## Fe3PtP8 (space group P2/m, monoclinic)
HSE06 results
calculated band gap: 0.00 eV

## Ba3SrCa2Mo2O12 (space group P-4m2)
GW (G₀W₀@r2SCAN) results
calculated band gap: 3.88 eV

## Ni5Rh2 (space group C2/c, monoclinic)
r²SCAN results
calculated band gap: 0.00 eV

## Cs3Sr2Br4Cl3 (space group Imm2, orthorhombic)
HSE06 results
calculated band gap: 5.67 eV

## demicheleite-(I) (bismuth sulfide iodide) (space group Pnma, orthorhombic)
HSE06 results
calculated band gap: 2.48 eV
measured: optical gap 1.58 eV (light polarised E perpendicular to c)

## AcCo2PaO6 (space group R-3)
HSE06 results
calculated band gap: 3.89 eV

## SrFeGe (space group P4/nmm)
HSE06 results
calculated band gap: 0.18 eV

## SrAs (space group P-62m, hexagonal)
GW (G₀W₀@r2SCAN) results
calculated band gap: 1.19 eV

## MnTa4Se8 (space group F-43m, cubic)
HSE06 results
calculated band gap: 0.79 eV

## C10H12Ag2N2O6S8 (space group P21/c)
HSE06 results
calculated band gap: 2.50 eV

## cobalt disulphide (CoS2) (space group Pnnm, orthorhombic)
r²SCAN results
calculated band gap: 0.00 eV
measured: CoS2 (Pa-3): band gap 0 eV (a metal, no gap)

## C14H10Cl4Fe2N8 (space group P21/c)
HSE06 results
calculated band gap: 2.94 eV